Calculated properties

iridium; r2SCAN; electron–phonon coupling-weighted log-average phonon energy ħω_log 18 meV; ħω̄_2 19 meV; λ⟨ω²⟩ 150 meV²; phonon energy at 50% of the integrated e-ph coupling strength λ 18 meV; maximum phonon energy 24 meV
Mo (Im-3m); r2SCAN; electron–phonon coupling-weighted log-average phonon energy ħω_log 23 meV; ħω̄_2 24 meV; λ⟨ω²⟩ 240 meV²; phonon energy at 50% of the integrated e-ph coupling strength λ 23 meV; maximum phonon energy 33 meV